DFT results

ScTi2Ni2 (P4/mbm) | DFT-r2SCAN | resistivity times mean free path along worst axis 19.0 ×10⁻¹⁶ Ω m² | spin polarisation of current -3 %
ThMn2Si2 (I4/mmm) | DFT-r2SCAN | resistivity times mean free path along worst axis 38.2 ×10⁻¹⁶ Ω m²
Sn5Al2Ba2 (P4/mmm, #123) | DFT-r2SCAN | resistivity times mean free path along worst axis 25.3 ×10⁻¹⁶ Ω m²
Hf3Nb2Sn3 (P63/mcm) | DFT-r2SCAN | resistivity times mean free path along worst axis 30.0 ×10⁻¹⁶ Ω m²
Sc4Y3 (C2/m, #12) | DFT-r2SCAN | resistivity times mean free path along worst axis 34.0 ×10⁻¹⁶ Ω m² | spin polarisation of current -4 %
Zr6NiS2 (P-62m) | DFT-r2SCAN | resistivity times mean free path along worst axis 70.6 ×10⁻¹⁶ Ω m²
CuPd3Ca2Sb4 (P-4m2, #115) | DFT-r2SCAN | resistivity times mean free path along worst axis 27.5 ×10⁻¹⁶ Ω m²
ZnAu3Ca2Ge4 (P-4m2, #115) | DFT-r2SCAN | resistivity times mean free path along worst axis 23.9 ×10⁻¹⁶ Ω m²
Zn6CaGe2 (P4/mmm, #123) | DFT-r2SCAN | resistivity times mean free path along worst axis 16.0 ×10⁻¹⁶ Ω m²
Ag6Pt7 (R-3m, #166) | DFT-r2SCAN | resistivity times mean free path along worst axis 39.2 ×10⁻¹⁶ Ω m²
Ga3ZnRh4La2 (P-4m2, #115) | DFT-r2SCAN | resistivity times mean free path along worst axis 31.7 ×10⁻¹⁶ Ω m²
ZnAuRhTi (P4mm, #99) | DFT-r2SCAN | resistivity times mean free path along worst axis 14.0 ×10⁻¹⁶ Ω m²
Al3In4MgBa2 (P-4m2, #115) | DFT-r2SCAN | resistivity times mean free path along worst axis 91.0 ×10⁻¹⁶ Ω m²
Zn3BaF9 (P6/mmm, #191) | DFT-r2SCAN | resistivity times mean free path along worst axis 60.9 ×10⁻¹⁶ Ω m² | spin polarisation of current -67 %
Al2Ga2MgSr (P-3m1, #164) | DFT-r2SCAN | resistivity times mean free path along worst axis 19.3 ×10⁻¹⁶ Ω m²
YNiCuSn2 (I-4m2) | DFT-r2SCAN | resistivity times mean free path along worst axis 16.8 ×10⁻¹⁶ Ω m²
GaZn2PdMg (Cmcm, #63) | DFT-r2SCAN | resistivity times mean free path along worst axis 16.5 ×10⁻¹⁶ Ω m²
Cu4TiSc3 (P4/mmm, #123) | DFT-r2SCAN | resistivity times mean free path along worst axis 38.1 ×10⁻¹⁶ Ω m²
Co2GdSi2 (I4/mmm, #139) | DFT-r2SCAN | resistivity times mean free path along worst axis 22.4 ×10⁻¹⁶ Ω m²
NiPdVSe4 (Imma) | DFT-r2SCAN | resistivity times mean free path along worst axis 35.7 ×10⁻¹⁶ Ω m² | spin polarisation of current -18 %
GaCoSc2C (P4/mmm, #123) | DFT-r2SCAN | resistivity times mean free path along worst axis 23.4 ×10⁻¹⁶ Ω m²
InNi9Zr2 (P4/mmm, #123) | DFT-r2SCAN | resistivity times mean free path along worst axis 32.8 ×10⁻¹⁶ Ω m² | spin polarisation of current 6 %
SrPd4Ga2 (P42/mnm) | DFT-r2SCAN | resistivity times mean free path along worst axis 18.2 ×10⁻¹⁶ Ω m²
Ir4HfCa2Ge3 (P-4m2, #115) | DFT-r2SCAN | resistivity times mean free path along worst axis 54.2 ×10⁻¹⁶ Ω m²
AuCo2La6 (Immm, #71) | DFT-r2SCAN | resistivity times mean free path along worst axis 33.9 ×10⁻¹⁶ Ω m²
In5PtIrLa (Imm2, #44) | DFT-r2SCAN | resistivity times mean free path along worst axis 26.2 ×10⁻¹⁶ Ω m²
ZrVPd6 (P4/mmm) | DFT-r2SCAN | resistivity times mean free path along worst axis 27.2 ×10⁻¹⁶ Ω m² | spin polarisation of current 3 %
AlFe2 (Pnma, #62) | DFT-r2SCAN | resistivity times mean free path along worst axis 13.4 ×10⁻¹⁶ Ω m² | spin polarisation of current 65 %
PdRuCa2N (P4/mmm, #123) | DFT-r2SCAN | resistivity times mean free path along worst axis 15.4 ×10⁻¹⁶ Ω m²
Pd2Ni7Y3 (R-3m, #166) | DFT-r2SCAN | resistivity times mean free path along worst axis 21.6 ×10⁻¹⁶ Ω m² | spin polarisation of current 4 %
ordered Cu2Se2.5S0.5 (Pmmn, #59) | DFT-r2SCAN | resistivity times mean free path along worst axis 21.8 ×10⁻¹⁶ Ω m²
Zr4N5 (I4/m) | DFT-r2SCAN | resistivity times mean free path along worst axis 25.3 ×10⁻¹⁶ Ω m²